Calculated properties

Within LAK on r²SCAN geometries, an O atom (neighbours Ga at 1.94 Å (which has 4 O), Zn at 2.00 Å (4 O), In at 2.17 Å (5 O), In at 2.25 Å (5 O); 1.8 Å from the defect) at an O vacancy (charge +2; the missing O was bonded to 2 In and 1 Ga; nearest metals Ga at 1.7 Å, In at 2.5 Å, In at 2.7 Å, Zn at 3.1 Å and In at 3.4 Å) in InGaZnO₄ (amorphous, low density, 4.75 g/cm³) (remark: such values missed their lab check; a learned potential made the glass) is found to have a ¹⁷O quadrupole coupling constant (C_Q) of -2.10 MHz and an asymmetry parameter η of the electric field gradient tensor of 0.23.